amorphous In-Ga-O with In:Ga = 1:2, O atom (neighbours Ga at 1.84 Å (which has 4 O), In at 2.10 Å (6 O), In at 2.16 Å (5 O); 2.51 Å from the defect) at interstitial H (charge -1; as H on metal; nearest metals In at 1.8 Å, In at 1.9 Å, Ga at 2.6 Å, Ga at 3.0 Å and Ga at 3.1 Å) by r2SCAN ΔSCF (remark: not checked against measurements; a learned potential made the glass; usually not the lowest form at this charge; includes a lasting rearrangement of the glass; without the cell's charged background, about 0.2 eV higher per unit of positive charge) → O 1s XPS binding energy shift vs. the mean over O atoms in the defect-free film -0.32 eV
H atom transfer from adsorbed CH3CH2CH2CH2 to the Al-terminated Ni2Al3(10-11) surface, leaving CH3CH2CH2CH* by rev-vdW-DF2 (remark: this method missed its lab check) → activation energy (E_a) relative to the adsorbed reactant state 1.39 eV
Al substituting for Ta in a stack of amorphous Ta2O5 sandwiched between TiN(001) electrodes, with 5.2 nm⁻² of excess O, 2.8 Å from the electrode's outer plane at interface 1, at a site bonded to 1 N + 6 O, 8.6×10¹³ per cm² by DFT-PBEsol (remark: one site in one model) → defect-to-electrode electron transfer (Bader charge analysis) -0.64, Bader charge on Al 2.54 e
N1 Nb1 [P-6m2], diffusion of interstitial F by PBEsol on rescaled r2SCAN geometries (remark: not checked against measurements) → migration energy E_m along [001] excluding zero-point energy 2.62 eV, diffusion barrier along [001] with r2SCAN zero-point correction 2.59 eV
Cd1 Te1, Cl atom occupying a Te lattice site, in its lowest form at each charge by DD-r2SCAN (remark: not checked against measurements) → diagonal component of the isotropic elastic dipole tensor, P_11 = P_22 = P_33 (charge state +1, E_F at VBM, positive for lattice expansion) -0.4 eV
Al1 Nb3 [Pm-3n], free-standing 0.77 nm diameter [111] nanowire, 24 atoms per repeat, as Al6Nb18, 300 K, current along the wire by RPBE on rescaled r2SCAN geometries (remark: not checked against measurements; functionals differ widely on its moments) → ballistic conductance 4.92 G₀, Sharvin conductance per unit area 0.801 ×10¹⁵ S/m², ballistic conductance per unit area normalised by its bulk value 0.796, fraction of bulk conductivity at the same constant scattering time 0.783, G↑/(G↑ + G↓) in the ballistic limit (↑ = majority spin) 38 %
vitreous GeO2, reaction Ge-O + HBr → Ge-Br + H-O of one molecule with one Ge-O bond, lowest found in a search over such bonds by PBE0-D3(BJ) on r2SCAN+rVV10 geometries (remark: the same calculation in r2SCAN+rVV10 missed its lab check on reaction energies; a learned potential made the glass; the attacked bond doesn't fully break) → product-state energy with the free molecule plus empty glass as the zero of energy (negative = more stable) -1.05 eV
splitting of CH2CCHC* into CH2C* and CHC* on the (111) face of iridium with preadsorbed nitrogen at 3.9 × 10¹⁴ cm⁻², 1.03 nm² cell by harmonic transition-state theory on RPBE//rev-vdW-DF2 → decadic logarithm of the forward rate coefficient in s⁻¹ at 200 °C -1.1, decadic logarithm of the forward rate coefficient in s⁻¹ at 300 °C 1.6, decadic logarithm of the forward rate coefficient in s⁻¹ at 400 °C 3.4, log10(k_rev/s⁻¹) at 300 °C, per site at unit coverages 3.7
Hf1 O2 [P4_2/nmc], Y atom occupying a Hf lattice site by DFT-HSE06 → Y displacement from the ideal lattice site, charge state +1 0.11 Å
α-cristobalite SiO2(101) with 4.9 single silanols per nm², reaction O-H* + ReF6 → O-ReF5* + HF (first ligand exchange), 1.63 nm² cell by HSE06-D3(BJ)//r2SCAN+rVV10 with a ωB97M-V cluster correction (remark: r2SCAN+rVV10 missed its lab check on barriers) → E_a (relative to the adsorbed state) 0.61 eV, apparent barrier referenced to separated reactants 0.26 eV, energy barrier of the reverse surface reaction, from adsorbed products 0.58 eV, overall energy barrier including desorption (largest rise from any state to a later one) 0.61 eV
O interstitial near the amorphous Al2O3/amorphous InGa3Zn2O8 interface, 6.9 Å into the amorphous InGa3Zn2O8 from interface 2, bonded to 2 O at charge +2, bonded to 1 Ga + 2 In at charge -2 by TASK (remark: one site in one model; a metastable level in HSE06; includes a wider rearrangement of the stack; the defect moves or rebonds away from this site; its depth differs with its charge; the same calculation in HSE06 missed its lab check) → thermodynamic transition level ε(+1/-2) relative to the valence band maximum of amorphous InGa3Zn2O8 0.56 eV
reaction 7/3 Al(C2H5)3(g) + RuCl4(g) → RuAl(s) + 4/3 AlCl3(g) + 7 C2H4(g) + 7/2 H2(g) by rev-vdW-DF2 (remark: this method missed its lab check, putting depositions too far uphill) → E_elec(products) − E_elec(reactants) -0.98 eV, Δ_rG at 200 °C, p_i = 1 bar for every gas -7.08 eV, Δ_rG at 300 °C, p_i = 1 bar for every gas -8.14 eV, Δ_rG at 400 °C, p_i = 1 bar for every gas -9.20 eV
the gas-phase silylation Sn(CH3)4 + Si2H6 → Sn(SiH3)(CH3)3 + SiH3CH3 by PW6B95-D3(BJ)//ωB97X-D3(BJ) (remark: not checked against measurements) → reaction enthalpy ΔH_r (298 K) -38.4 kJ/mol
Al1 C1 V2 [P6_3/mmc], Mn atom occupying a vanadium lattice site by DFT-r2SCAN (remark: not checked against measurements) → dissolution energy of Mn with elemental bulk Mn and V as reference states 0.98 eV
amorphous phase of In-Ga-Zn-O with 1:2:1 cation stoichiometry, O atom (bonded to 3 In and 1 Zn at 1.96 to 2.24 Å), defect-free, quenched sample 5 by HSE06 on r2SCAN geometries (remark: such values missed their lab check; a learned potential made the glass) → ¹⁷O quadrupole coupling constant (C_Q) -2.20 MHz
bare ZnS(110) (zinc-blende phase), etch step *ZnBr + HBr(g) → *ZnBr-Br + H (on 1 S), where Br is shared with Zn (HBr splitting its H-Br bond; once the site has reacted with 1 HBr), 1.22 nm² cell by r2SCAN+rVV10 (remark: not checked against measurements; a higher saddle may lie on the way; the saddle covers only a later part of the step; the saddle covers only part of the step) → reverse activation barrier, E_a,rev 0.20 eV
conversion of SiH(CH3)2(OSiH3) and H3PO4 to P(O)(OH)2(OSiH(CH3)2) and SiH3(OH) in aqueous medium, undissociated molecules at 1 mol/L in pure water, no explicit solvent by ωB97M-V/C-PCM//B3LYP-D4 (remark: checked against only a few measurements) → reaction free energy at 25 °C 5.6 kJ/mol
amorphous In-Ga-O with In:Ga = 3:1, O atom (bonded to 3 In; 3.68 Å from the defect) at interstitial H (charge +1; as a hydroxyl; nearest metals Ga at 2.4 Å, In at 2.6 Å, In at 2.7 Å, In at 2.9 Å and In at 3.1 Å) by LAK on r2SCAN geometries (remark: such values missed their lab check; a learned potential made the glass; the sign means little, as η is near 1) → ¹⁷O quadrupole coupling constant (C_Q) -1.68 MHz
corundum (Al2O3), complex formed by a Hf atom occupying an Al lattice site and a Zr atom occupying an Al lattice site, charge +1, spin 1/2, about C3 symmetry, nucleus: O with 3 Al at 1.84 to 1.99 Å and 1 Zr at 2.02 Å, 2.02 Å from the atom with the most spin, mean of 3 alike by PBEsol on HSE06 geometries (remark: the sign means little, as η is near 1) → ¹⁷O quadrupole coupling constant 2.45 MHz
the aqueous cleavage of the Ge-F bond of Ge(OH)3-F by HF, 3 further explicit waters, etchant at 1 mol/L, associative path by DLPNO-CCSD(T)/CBS//B3LYP-D4 plus ωB97M-V/SMD solvation (remark: this method missed its lab check; the change with temperature is unreliable) → common logarithm of the transition-state theory (TST) rate per bond per second in 1 molar etchant at 80 °C 5.9
Ga1 N1, complex formed by a Li atom occupying a Ga lattice site and a S atom occupying a N lattice site, charge 0, spin 1/2, about Cs symmetry, nucleus: N with 4 Ga at 1.94 to 1.96 Å, 3.0 Å from the atom with the most spin, mean of 2 alike by r2SCAN on HSE06 geometries (remark: in a test radical the isotropic part was over 25% off the all-electron value) → ¹⁴N Fermi contact hyperfine constant 4.29 MHz, axial part b of the ¹⁴N hyperfine interaction (A∥ = a_iso + 2b) 2.73 MHz
Al1 As4 In3 [P-43m], Te atom occupying an As lattice site, an ordered alloy, with the pure elements as reservoirs by rev-vdW-DF2 with HSE06 band edges (remark: not checked against measurements) → defect formation energy E^f for a mid-gap Fermi level -0.02 eV, energetically most favorable charge state, Fermi level halfway between VBM and CBM 1 e
uncovered (110) face of molybdenum, O atom (bonded to H and Si, and to Mo of the surface) of intact adsorbed SiMe3(OH), coverage 0.89 per nm² by PBEsol ΔSCF on r2SCAN+rVV10 geometries (remark: not checked against measurements) → core-level O 1s binding-energy shift (relative to O bonded to H and Si in gaseous SiMe3(OH), after adding the adsorbate-free surface's work function) -0.66 eV
C1 Mo1 [P-6m2], Mg atom occupying a Mo lattice site by optB86b-vdW on r2SCAN geometries (remark: not checked against measurements) → dissolution energy of Mg with elemental bulk Mg and Mo as reference states 3.51 eV